Simulation summary

When the (100) surface of Zn7Al (space group I4/mmm) (9.7 Å film) is calculated with r2SCAN, the work function is 4.49 eV.
We ran r²SCAN+D3(BJ) on the (100) surface of Ba3MgGe2 (space group Ibam) (11.5 Å film) and found that its work function is 2.71 eV.